Simulation summary

[r2SCAN] 4H-SiC [P63mc], Cd on Si's site, 4H polytype, hexagonal (h) Si site, charge +1, 3 unpaired electrons: Cd displacement from the ideal lattice site = 0.00 Å